We ran RPBE on a supported antimony cluster of 3 atoms on uncovered CoSi2(111) (Si-Co-Si trilayer-terminated) (prior to any reaction with the substrate) (remark: the same calculation in r2SCAN+rVV10 missed its lab check) and found that its heaped or upright form energy, taken relative to the flat-lying form is 1.94 eV.

When an N atom (bonded to 3 Si at 1.68 to 1.86 Å; 2.9 Å from the defect's centre; 6.3 Å into the amorphous Si3N4 from the other interface) at an N vacancy (charge -3; 6.2 Å into the amorphous Si3N4 from the interface) in a stack of SiO2 on the Si3N4 substrate is calculated with HSE06 ΔSCF (remark: atoms' shifts narrowly missed their lab check; one small model of the interface; not converged with the cell's size), the N 1s binding energy shift relative to the average inside the defect-free amorphous Si3N4 is -2.34 eV.

When W on Hf's site near the interface of monoclinic HfO2(001) on amorphous SiO2 (1.1 Å into the monoclinic HfO2 from interface 2, at a site bonded to 7 O) is calculated with TASK (remark: one site in one model; the same calculation in HSE06 missed its lab check), the thermodynamic transition level ε(+2/+1) referenced to the valence band maximum of monoclinic HfO2 is 3.26 eV, the thermodynamic transition level ε(+1/0) referenced to the valence band maximum of monoclinic HfO2 is 3.30 eV and the thermodynamic transition level ε(0/-1) referenced to the valence band maximum of monoclinic HfO2 is 4.25 eV.

When the reaction Ir(MeCp)(chd)(g) + 9/2 CH3OH(g) → Ir(s) + 6 C2H4(g) + 9/2 HCHO(g) (chd: 1,3-cyclohexadiene) is calculated with RPBE//rev-vdW-DF2 (remark: this method missed its lab check, putting depositions too far uphill), the E_elec(products) − E_elec(reactants) is 4.40 eV, the ΔG at 200 °C with each gas at 1 bar is -0.31 eV, the ΔG at 300 °C with each gas at 1 bar is -1.14 eV and the ΔG at 400 °C with each gas at 1 bar is -1.96 eV.

When a C atom (bonded to 3 H and N; C-N 1.46 Å; one of 5 alike) of intact adsorbed SiH(NMe2)3 on clean (001)-oriented C54 TiSi2 surface (θ = 0.64 nm⁻²) is calculated with r2SCAN on r2SCAN+rVV10 geometries (remark: the thin slab distorts; the surface is metastable, as it has a lower form; the hole is probably overscreened in this small cell), the net Bader charge of the core-ionized carbon atom, core-hole charge included is -0.77 e and the Bader electrons gained by the adsorbate upon core-hole creation (overestimates the charge transfer) is 0.36.

When Pt_Mg in ordered Mg0.125Zn0.875Se in F-43m, no. 216 (chemically ordered alloy, elemental reservoirs (Δμ_i = 0 for all species)) is calculated with r2SCAN with HSE06 band edges (remark: not checked against measurements), the midgap formation energy is 4.11 eV and the thermodynamically stable charge state at E_F = E_VBM + E_g/2 is 0.00 e.

We ran rev-vdW-DF2 on the reaction SiH3CH3* → CH3* + SiH3* on Si-terminated IrSi(011) (axes b < a < c) precovered with 8.9 CH3 per nm² (1.57 nm² of surface per periodic cell) (remark: this method missed its lab check on clean surfaces' barriers; the layer has a lower arrangement that the search missed; the barrier may be too high, as the path starts above the reactants' lowest state; counts from the reactant's rearranged layer; the top may be too high, as its layer is in a higher form than the reactant's; the barrier may be too low, as DFT didn't follow the whole path) and found that its E_TS − E(separately adsorbed products) is 2.68 eV and its E_a,app (from the gas-phase reactant) is 2.64 eV.

We ran r²SCAN on an O atom (bonded to 1 Ga and 2 Zn; to 2 Ga and 2 Zn without the defect; 3.01 Å from the defect) at an O vacancy holding two H (charge 0; as two H on metals; the missing O was bonded to 1 In, 1 Ga and 2 Zn; nearest metals Zn at 1.9 Å, Zn at 2.0 Å, In at 2.2 Å, Ga at 2.3 Å and Ga at 3.6 Å) in amorphous phase of In-Ga-Zn-O with 1:4:1 cation stoichiometry (remark: such values missed their lab check; a learned potential made the glass; includes a lasting rearrangement of the glass) and found that its nuclear quadrupole coupling constant C_Q of ¹⁷O is -2.29 MHz and its quadrupolar asymmetry parameter η_Q is 0.23.

When the gas-phase dissociative ionization e⁻ + V(NtBu)F3 → VF3 + NtBu⁺ (rearranged) + 2 e⁻ is calculated with PBE0-D3(BJ)//ωB97X-D3(BJ) (remark: not checked against measurements; the double hybrid and the other functionals disagree), the E_th (thermochemical, 0 K) is 9.43 eV.

We ran HSE06 ΔSCF on r2SCAN geometries on the Bi_Si–In_Si pair in Si (elemental silicon) (charge 0, atom: Bi with 3 Si at 2.60 Å and 1 In at 2.79 Å, part of the defect) (remark: such values missed their lab check, which had only other elements; one k-point can split like atoms by about 0.3 eV; the frozen core may make Bi's shifts too large) and found that its ΔE_B(Bi 4f) relative to Bi_Si (q = +1) is -0.69 eV.

When Al on Hf's site next to Zr on Hf's site in monoclinic HfO2 in P21/c (charge 0, spin 1/2, about C1 symmetry, nucleus: Hf with 7 O at 2.02 to 2.29 Å, 2.29 Å from the atom with the most spin) is calculated with PBEsol on HSE06 geometries (remark: a lower, rearranged state exists), the N↑ − N↓ in the atom's Voronoi cell is -0.009 electrons.

We ran r2SCAN on HSE06 geometries on the C_B–Mg_B pair in cubic boron nitride (charge +1, spin 1/2, about Cs symmetry, nucleus: N with 4 B at 1.56 to 1.57 Å, 2.33 Å from the atom with the most spin, mean of 2 alike) (remark: in a test radical the isotropic part was over 25% off the all-electron value) and found that its a_iso(¹⁴N) is 5.61 MHz and its dipolar hyperfine coupling T of ¹⁴N (A∥ = A_iso + 2T) is 3.87 MHz.